Within transition-state theory on RPBE//r²SCAN+rVV10, the reaction O-Ti(OEt)3* + H2O → O-Ti(OH)(OEt)2* + EtOH (co-reactant's ligand exchange; following O-H* + Ti(OEt)4 → O-Ti(OEt)3* + EtOH; the grafted Ti is bonded to one O of the surface) on α-cristobalite SiO2(101) surface with 4.9 single silanol groups/nm² (1.63 nm² supercell) (remark: r2SCAN+rVV10 missed its lab check on barriers) is found to have a log10 of the rate constant (s⁻¹) for reaction from the adsorbed state at 300 °C of 9.0.